First-principles data

Crystal & Theory & Remark & Result \\
\hline
TbTe(100)/AgCl(100) & r²SCAN+rVV10 & this method failed a lab check: work of separation & ideal work of separation 1.06 J/m² \\
NbB2(10-11)/Bi2Te3(0001) & r²SCAN+rVV10 & this method failed a lab check: work of separation & ideal work of separation 0.65 J/m² \\
R3m MoS2(0001) on Fm-3m HfO2(111) & r²SCAN+rVV10 & - & ideal work of separation 0.36 J/m²; smallest cross-interface atomic separation 3.10 Å; interface dipole barrier -0.05 eV \\
ferroelectric orthorhombic ZrO2(110)/Se(10-10) & r²SCAN+rVV10 & - & ideal work of separation 0.55 J/m²; smallest cross-interface atomic separation 2.29 Å; interface dipole barrier -0.47 eV \\
TbNiSb(110)/AgCd2GaS4(100) & r²SCAN+rVV10 & - & ideal work of separation 1.49 J/m²; smallest cross-interface atomic separation 2.25 Å; interface dipole barrier -1.06 eV \\
Pbcn CaB2O4(001) on F-43m TiPtGe(110) & r²SCAN+rVV10 & - & ideal work of separation 0.95 J/m²; smallest cross-interface atomic separation 1.91 Å; interface dipole barrier -0.91 eV \\
tetragonal MoO2(101)/CaAl4O7(110) & r²SCAN+rVV10 & this method failed a lab check: work of separation & ideal work of separation 2.16 J/m² \\
Fm-3m Cu(110) on I-42d CuInSe2(110) & r²SCAN+rVV10 & this method failed a lab check: work of separation & ideal work of separation 1.52 J/m² \\
P21 Te2O5(100) on P-3m1 BaMg2As2(0001) & r²SCAN+rVV10 & - & ideal work of separation 2.38 J/m²; smallest cross-interface atomic separation 1.91 Å; interface dipole barrier 2.40 eV \\
Ba(110) on W2B(101) (CuAl2 structure) & r²SCAN+rVV10 & - & ideal work of separation 2.29 J/m²; work of adhesion W_ad (at most 2γ_metal) 0.80 J/m²; angle of contact 0 degrees; interfacial distance 2.36 Å \\
B6O(01-12)/tetragonal ZrO2(100) & r²SCAN+rVV10 & - & ideal work of separation 2.74 J/m²; smallest cross-interface atomic separation 1.44 Å; interface dipole barrier 1.98 eV \\
AgScSe2(10-12)/SrCaGe(001) & r²SCAN+rVV10 & - & ideal work of separation 1.08 J/m²; smallest cross-interface atomic separation 2.51 Å; interface dipole barrier 1.83 eV \\
Fe2B(211)/Si(110) & r²SCAN+rVV10 & this method failed a lab check: work of separation & ideal work of separation 3.21 J/m² \\
TbHg(100)/CaHCl(001) & r²SCAN+rVV10 & this method failed a lab check: work of separation & ideal work of separation 0.78 J/m² \\
LuIr2(100)/4H SiC(11-20) & r²SCAN+rVV10 & this method failed a lab check: work of separation & ideal work of separation 3.38 J/m² \\
rhombohedral LaAlO3(10-14)/trigonal Si3N4(10-10) & r²SCAN+rVV10 & - & ideal work of separation 3.74 J/m²; smallest cross-interface atomic separation 1.66 Å; interface dipole barrier -3.01 eV \\
IrF3(10-11)/YN(100) & r²SCAN+rVV10 & - & ideal work of separation 2.21 J/m²; smallest cross-interface atomic separation 1.93 Å; interface dipole barrier 4.11 eV \\
P6/mmm VB2(10-11) on R-3m Bi2Te2Se(0001) & r²SCAN+rVV10 & this method failed a lab check: work of separation & ideal work of separation 0.55 J/m² \\
CaMnO3(100)/cubic HfO2(110) & r²SCAN+rVV10 & - & ideal work of separation 1.79 J/m²; smallest cross-interface atomic separation 2.10 Å; interface dipole barrier 0.66 eV \\
MgS(100)/AlP(100) & r²SCAN+rVV10 & - & ideal work of separation 0.67 J/m²; smallest cross-interface atomic separation 2.31 Å; interface dipole barrier -1.42 eV \\
BaGeF6(11-20)/Ge2As2Te5(0001) & r²SCAN+rVV10 & - & ideal work of separation 0.22 J/m²; smallest cross-interface atomic separation 3.05 Å; interface dipole barrier 0.10 eV \\
Si(110)/BeTe(110) & r²SCAN+rVV10 & - & work of separation W_sep 1.82 J/m²; min. cross-interface atomic distance 2.22 Å; interface dipole potential step 0.61 eV \\
Mo3Te4(10-11)/Mo5Si3(100) & r²SCAN+rVV10 & - & ideal work of separation 1.47 J/m²; smallest cross-interface atomic separation 2.60 Å; work function of the film minus that of the substrate 0.72 eV \\
Cu2O(111)/Mg3Nb6O11(0001) & r²SCAN+rVV10 & - & ideal work of separation 1.63 J/m²; smallest cross-interface atomic separation 1.90 Å; interface dipole barrier 1.11 eV \\